{"compound": "carbon-doped oxide (SiCOH) with two CH3 for every three Si (amorphous Si27C18O45H54 model)", "system": "reaction Si-CH3 + H2S → Si-SH + CH4 of one molecule with one Si-CH3 bond, at one 1.83 Å bond picked for a low transition state, with the attacked Si bonded to 3 O and 1 C, and the leaving C to 3 H and 1 Si at angles of 111°, 111° and 111° to the bond, before the molecule comes", "method": "r²SCAN+rVV10", "remark": "the glass is a bond-switching model", "partial charge of the attacked silicon from Bader analysis [e]": 3.15, "QTAIM charge of the leaving C atom [e]": -0.69}
{"compound": "an O vacancy with added F near the interface of amorphous Al2O3 on amorphous InGaZn4O7", "system": "0.2 Å into the amorphous InGaZn4O7 from interface 2", "method": "r2SCAN", "remark": "one site in one model; shallow levels aren't counted; includes a wider rearrangement of the stack", "stable charge state q for any EF in the a-InGaZn4O7 gap [e]": 1}
{"compound": "bare TiN(100) surface", "system": "reaction [C6H6N]* + Mo(PhEt)2 → [C6H6N]Mo(PhEt)* + PhEt (Mo(PhEt)2 = bis(ethylbenzene)molybdenum) at a full inhibitor layer of aniline (bound by aniline → C6H6N* + ½ H2; 4.5 per nm²), less one molecule per cell,, 1.78 nm² supercell", "method": "optB88-vdW//r²SCAN+rVV10", "remark": "not checked against measurements; a structure isn't fully relaxed", "energy of the adsorbed products relative to the separated reactants [eV]": 0.28, "reaction energy from the separated reactants to the separated products [eV]": 1.08}
{"compound": "neutral Rb atom interacting with a neutral Ag atom in vacuum", "system": "lowest electronic state found, relative to the separated-atom limit", "method": "scalar-relativistic LDA", "remark": "not checked against measurements", "two-body interaction energy at 1.3 Å separation [eV]": 51.46, "two-body interaction energy at 1.4 Å separation [eV]": 33.50, "two-body interaction energy at 1.5 Å separation [eV]": 21.69, "two-body interaction energy at 1.6 Å separation [eV]": 13.89, "two-body interaction energy at 1.8 Å separation [eV]": 5.273, "two-body interaction energy at 2 Å separation [eV]": 1.394}
{"compound": "H-transfer step from adsorbed CH3C(O)O to the Ir(211) surface, CH3C(O)O* → CH2C(O)O* + H*", "method": "rev-vdW-DF2", "C-H bond length in the transition state (breaking bond) [Å]": 1.40, "absolute value of the transition-state imaginary frequency, frozen slab [cm⁻¹]": 573, "net atomic Bader charges summed over the adsorbate in the transition state [e]": -0.59, "ΔE_ZPE‡ for the forward reaction [eV]": -0.15}
{"compound": "Sr3Sn5", "space_group": "Cmcm", "system": "crystal structure from r2SCAN, cell edges b, a, c in order of increasing length", "method": "PBEsol + Boltzmann transport with a constant mean free path", "remark": "the same calculation in r2SCAN missed its lab check", "ordinary Hall coefficient R0 at 295 K in a weak field parallel to a (negative for electron-like carriers) [×10⁻¹⁰ m³/C]": 2.90, "295 K ordinary Hall coeff. (low field, B along b, − for electrons, + for holes) [×10⁻¹⁰ m³/C]": 0.213, "ordinary weak-field Hall coefficient at 295 K with the field along the c axis (negative for electron-like carriers) [×10⁻¹⁰ m³/C]": -0.919, "ordinary Hall effect (OHE) coefficient averaged over orientations at 295 K (weak field, negative for electrons) [×10⁻¹⁰ m³/C]": 0.733}
{"compound": "gas-phase reaction PMe2(iBu) → PMe2 + iBu", "method": "CCSD(T)//PBE0-D3(BJ)", "bond dissociation enthalpy at 298 K [kJ/mol]": 299.7}
{"compound": "4H-SiC", "system": "silicon divacancy (Va_Si–Va_Si), kk configuration on Si sites, total magnetic moment 2 μ_B for q = 0 and 3 μ_B for q = -1", "method": "DD-r²SCAN + one-dimensional multiphonon theory with HSE06 coupling", "remark": "the same atoms are lower as another defect; the spin is unsure; may be a broken-symmetry spin state; from an extrapolated curve; other routes probably dominate; such values missed their lab check badly, and real capture can be far faster", "hole capture cross section by direct multiphonon emission at 300 K for the defect in charge state -1 [cm²]": 7e-22}
{"compound": "InSb", "space_group": "F-43m", "system": "interstitial Na at the intrinsic stacking fault on (111), charge +1", "method": "r²SCAN (VASP)", "Bader charge of Na at the lowest-energy site in the fault [e]": 0.8, "distance from Na to its nearest Sb neighbour at the most energetically favourable site in the fault [Å]": 3.133, "net atomic charge of Na from Bader analysis, far from the fault [e]": 0.8, "shortest nearest-neighbour distance d(Na–In) at a site remote from the fault [Å]": 3.025}
{"compound": "diamond cubic Si", "space_group": "Fd-3m", "system": "zinc-vacancy complex (Zn_Si–Va_Si), ground-state configuration in each charge state", "method": "r2SCAN", "acceptor ionization energy (0/-) [eV]": 0.56, "pressure derivative of the (0/-1) level position above the valence-band maximum [meV/GPa]": -1, "pressure coefficient of the depth of the (0/-1) charge transition level below the conduction band edge [meV/GPa]": -17}
{"compound": "monoclinic HfO2", "system": "lanthanum–vacancy complex (La_Hf–Va_O), charge +2, spin 1/2, on the O site with 3 Hf at a mean 2.08 Å, about C1 symmetry, nucleus: Hf with 6 O at 1.98 to 2.13 Å, 2.13 Å from the atom with the most spin", "method": "HSE06", "remark": "the isotropic part lacks core polarization", "smallest-magnitude principal value of the ¹⁷⁷Hf hyperfine tensor [MHz]": -23.2, "¹⁷⁷Hf HFC principal value Aii (second largest in magnitude) [MHz]": -23.6, "¹⁷⁷Hf principal hyperfine coupling constant (largest in magnitude) [MHz]": -24.7}
{"compound": "MgO", "space_group": "Fm-3m", "system": "(111)[-1-12] shear loading, all other σij = 0", "method": "PBEsol", "remark": "the same calculation in r2SCAN missed its lab check; in r2SCAN an instability sets in before the peak", "ideal shear strength τ_max (first peak of true stress vs. strain) [GPa]": 16.0}
{"compound": "adsorbate-free Ge(100) with buckled Ge-Ge dimers in a p(2×2) arrangement", "system": "O atom (in C5MoO5; bonded to C; one of 5 alike) of reacted Mo(CO)6 (split into C5MoO5 (on Ge) and CO (on Ge)), coverage 0.78 × 10¹⁴ cm⁻²", "method": "HSE06 ΔSCF on r²SCAN+rVV10 geometries", "remark": "not checked against measurements; other products may be lower; less sure, as electrons probably drifted into a level that the hole pulls down", "core-level O 1s binding-energy shift (relative to O bonded to C in gaseous hexacarbonylmolybdenum) [eV]": -1.93}
{"compound": "polar o-phase (Pca21) Hf0.5Zr0.5O2 (011) film with 10 layers of metal ions and vacuum on both sides", "system": "polarization along the c axis, alternating Hf/Zr layers, bare surfaces", "method": "r²SCAN+rVV10", "remark": "not checked against measurements; it may have no barrier to the lower form; only metastable", "cation Bader charge averaged over cation layer 1 (layer 1 at the positive polar face) [e]": 2.57, "cation Bader charge averaged over cation layer 2 (layer 1 at the positive polar face) [e]": 2.64, "cation Bader charge averaged over cation layer 3 (layer 1 at the positive polar face) [e]": 2.67, "cation Bader charge averaged over cation layer 4 (layer 1 at the positive polar face) [e]": 2.67, "cation Bader charge averaged over cation layer 5 (layer 1 at the positive polar face) [e]": 2.67, "cation Bader charge averaged over cation layer 6 (layer 1 at the positive polar face) [e]": 2.67}
{"compound": "clean (110) surface of tungsten", "system": "2,2,6,6-tetramethyl-3,5-heptanedione (enol) adsorbed, at a gas pressure of 10 Pa, in a 1.48 nm² simulation cell", "method": "transition-state theory on optB88-vdW//r²SCAN+rVV10", "remark": "not checked against measurements", "log10(θ) at adsorption-desorption equilibrium for the intact molecule, 250 °C, reactions ignored": 0.0}
{"compound": "H2S adsorbate on Cl-modified α-cristobalite SiO2(101) (Cl: 4.9 nm⁻²)", "system": "coverage 0.61 × 10¹⁴ cm⁻², molecular state", "method": "HSE06-D3//r²SCAN+rVV10", "remark": "not checked against measurements", "adsorption energy, negative when adsorption is favourable [eV]": -0.25}